Simulation summary

We ran r²SCAN on heavily carbon-doped AlP (F-43m, 1.5×10²¹ dopant atoms/cm³ on 6.25% of the aluminum sites) (neutral dopants on a regular lattice, r2SCAN cell of the dopant-free crystal) (remark: not checked against measurements) and found that its mean lattice strain Δa/a on cell relaxation is -1.163 %, its (Δa/a)/N_dopant is -7.65 Å³ and its theoretical ΔE_g from dopant-induced strain only is -0.062 eV.
We ran r²SCAN on silicon-doped P6₃mc InN with 1.39% substitution on the indium sublattice (4.5×10²⁰ dopant atoms/cm³) (neutral dopants on a regular lattice, r2SCAN cell of the dopant-free crystal) (remark: not checked against measurements) and found that its mean lattice strain Δa/a on cell relaxation is -0.201 %, its c-axis strain ε_c for an unconstrained cell is -0.155 %, its stress-free strain perpendicular to c is -0.224 % and its (Δa/a)/N_dopant is -4.51 Å³.